Calculated properties

Q: What does PET-OMat-S (machine-learned potential) give for As4SSe5 in C2/m?
A: The wavenumber of the lowest-lying optical phonon at the Brillouin zone centre (negative if imaginary) is -160.8 cm-1.